Simulation summary

Cs3NaCl4 (space group Pm-3m) by r2SCAN+D3(BJ) (remark: doubtful: it includes the strain energy of another functional's geometry) => formation energy -2.15 eV/atom